- Cs2KIrO6 (space group Fm-3m): MACE-MPA-0 (machine-learned potential) (remark: without LO-TO splitting) highest-frequency Γ mode without LO–TO splitting 741 1/cm
- BaAgPS4 (space group I-4): DFT-PBEsol (remark: doubtful: it relaxed to a cell whose proportions differ from the given one's by over 8%; without LO-TO splitting) highest-frequency Γ mode without LO–TO splitting 527 1/cm
- Ti5W2 (space group I4/mmm): PET-OMat-S (machine-learned potential) (remark: without LO-TO splitting) highest-frequency Γ mode without LO–TO splitting 237 1/cm
- TiIrO3 (space group R-3m): DFT-PBEsol (remark: without LO-TO splitting) highest-frequency Γ mode without LO–TO splitting 795 1/cm